Computed values

| Compound | Case | Functional | Remark | Atomic-sphere magnetic moment of the SiCl3 group at t = 23.68 fs [Bohr magnetons] | Atomic-sphere magnetic moment of the SiCl3 group at t = 51.5 fs [Bohr magnetons] | Atomic-sphere magnetic moment of the SiCl3 group at t = 87.27 fs [Bohr magnetons] | Atomic-sphere magnetic moment of the SiCl3 group at t = 158.82 fs [Bohr magnetons] | Atomic-sphere magnetic moment of the SiCl3 group at t = 425.12 fs [Bohr magnetons] |
|---|---|---|---|---|---|---|---|---|
| p(2×2)-reconstructed Si(100) slab (initially adsorbate-free, tilted dimers) with Cl added at a surface density of 8.5 nm⁻² | recoil ejection of SiCl3 from the surface, kick along the outward normal to the group SiCl3 as a whole, which has 1 Si-Si bond to the surface and whose Si lies 1.35 Å below the highest atom, 1.18 nm² cell at 0 K, one trajectory after a recoil of 3.378 eV | r2SCAN molecular dynamics | may be off, as the trajectory didn't conserve energy well | 0.00 | 0.00 | 0.00 | 0.39 | 0.53 |